Simulation summary

[hybrid DFT (HSE06)] LiCaI3 in R3c, #161: theoretical smallest direct gap = 5.24 eV
[r2SCAN+D4] PF3 in Pnma: crystal lattice energy = 25.5 kJ mol⁻¹
[DFT (r2SCAN)] Ca4Rh9Pb3B2 in P-6m2: atomic volume = 17.6 Å3/atom
[r2SCAN+U] VTcCl6 in P-31m, #162: net magnetization = 0.00 Bohr magnetons per atom
[DFT (r2SCAN)] Na2Mn(SO4)F2 in P-1: maximum on-site magnetic moment = 4.17 μ_B, net magnetization = 0.00 T, FM stabilisation energy against the most favourable competing order = -9 meV per magnetic atom
[DFT (PBE)] Cs5MnS4 in I-4, #82: atomic volume = 39.6 Å3/atom
[DFT (r2SCAN)] calcium stannate in Pnma, #62: r2SCAN high-frequency relative permittivity = 3.94
[DFT (r2SCAN)] Cu2CdSe6 in Pmn21, #31, ISPIN = 1: atomic volume = 21.5 Å3/atom